Task: estimate the r2SCAN+DMFT at 600 K with no U on the anions result for VTaO4 in I41md (double counting: following, bands: r2scan, kelvin: 600, wavelength: 633).
Answer: reflectivity at 633 nm (DMFT) 19 %, optical absorption coefficient α at λ = 633 nm (DMFT) 4.9 per μm, threshold energy hν for an absorption coefficient of 5 per μm (insulator, DMFT) 1.2 eV and solar-weighted absorptance of a 200 nm layer from dynamical mean-field theory 47 %

Q: What does DD-r2SCANH with spin-orbit coupling give for BeCu2O2 in I41/acd?
A: The bandgap difference (lowest direct − fundamental, DD-r2SCANH) is 0.13 eV.

Q: What does DFT (r2SCAN) give for NiTbGeH2 in P63/mmc?
A: The ρ(300 K) for 8 nm × 8 nm wire from r2SCAN is 21.5 μΩ·cm.

Q: What does derived from AMSET without the carriers' screening of phonons (r2SCAN's bands fitted to HSE06's, with spin-orbit coupling), and from the phonons' Boltzmann equation (r2SCAN) give for Nb2Au3Cu3Te8 in R3m (temperature: 300)?
A: The peak p-type ZT at 600 K with the lattice thermal conductivity scaled from 300 K is 1.15.

Task: estimate the r2SCAN+rVV10 result for a (103)-oriented Hf2Si3 surface in I-4m2.
Answer: E_surf 2.10 J/m²

Task: estimate the r2SCAN+rVV10 result for Ag8SF6 in R-3.
Answer: enthalpy of formation -0.98 eV per atom

Q: What does DFT (r2SCAN) give for Ru2Re3WB9 in P63mc?
A: The density ρ is 11.98 g/cm3, the energy relative to the most stable decomposition products is 44 meV/atom, the atomisation energy per atom is 6.97 eV per atom and the electronic density of states at the Fermi level N(E_F) is 0.27 per eV per atom.

Task: estimate the DFT (PBEsol) result for Sc2Nb2AlC3 in P63/mmc.
Answer: bulk modulus B_0 158 GPa